Computed values

Substitutional Li on the Au site (Li$_\text{Au}$) in AuCu$_3$Sn$_4$ (C2/m) (on 1 of 4 sublattice sites) was studied in DFT (PBE), where its density of states N(E) averaged over approximately E$_F$ ± 0.4 eV equals 0.347 states/eV per atom.
PdCuSiGe$_3$ (R3m) was studied in PET-OMat-S (machine-learned potential), where its frequency of the highest optical mode at Γ in the computed cell equals 247.7 1/cm.
MgCdCl4 (C2/m) was studied in PET-OMAD-S+D3(BJ) (machine-learned potential), where its volume per atom equals 22.2 A^3/atom.
the (010) In$_2$GaSb$_3$ surface (Imm2) (20.3 Å thin film) was studied in r2SCAN meta-GGA, where its calculated lowest direct band-gap energy E$_{dir}$ equals 0.455 eV.
NbWS$_4$ (Cm) was studied in DFT (PBEsol) (remark: doubtful: it includes the strain energy of another functional's geometry), where its formation energy from the elements equals -1.06 eV per atom.
Within DFT (PBE), HfTiV$_2$O$_8$ (Pm) is found to have a density of states N(E) averaged over approximately E$_F$ ± 0.4 eV of 0.209 states/eV per atom, a spin polarization around the Fermi energy of 82.89 %, a highest spin magnetic moment among all atomic sites of 1.025 μB and a mixing enthalpy with respect to Pmc21 TiVO$_4$ and Pmc21 HfVO$_4$ of -0.825 meV atom⁻¹.
The (11-20) surface of EuAl2Si2 (P-3m1) (8.4 Å film) was studied in DFT (PBE) (remark: doubtful), where its density of states N(E) averaged over approximately E$_F$ ± 0.2 eV equals 0.493 states/eV per atom and its spin polarization around the Fermi energy equals 82.83 %.
Th$_3$B$_2$C$_3$ (P2/m) was studied in SevenNet-l3i5 (machine-learned potential), where its volume per atom equals 16.2 A^3/atom.
Within DFT-LDA, the (001) bct In surface (11.3 Å thin film) is found to have a density of states N(E) averaged over approximately E$_F$ ± 0.2 eV of 0.547 states/eV per atom.
The (010) surface of TaNbP2 (Imm2) (5.0 Å film) was studied in DFT (PBE), where its avg. NN distance r$_{NN}$ equals 2.460 Å, its extent of the slab's atomic coordinates along the surface normal equals 3.405 Å and its shortest nearest-neighbor distance equals 2.387 Å.
Within PBE+D3(BJ), substitutional Sb on the Te site (Sb$_\text{Te}$) (site 1 of 4) in W$_3$MoSe$_4$Te$_4$ (Cm) (dopant: Sb, 12.5%) (remark: doubtful: the moment doesn't fit the electron count, so bands are partly filled on this k-mesh) is found to have a M$_{tot}$ per cell of 0.626 μB and a highest spin magnetic moment among all atomic sites of 0.089 μB.
TaNbTeSe7 (P1) was studied in r2SCAN meta-GGA, where its density of states N(E) averaged over approximately E$_F$ ± 0.4 eV equals 0.262 states/eV per atom and its mixing enthalpy with respect to P422 TaNbTe$_8$ and P422 TaNbSe$_8$ equals 2.390 meV atom⁻¹.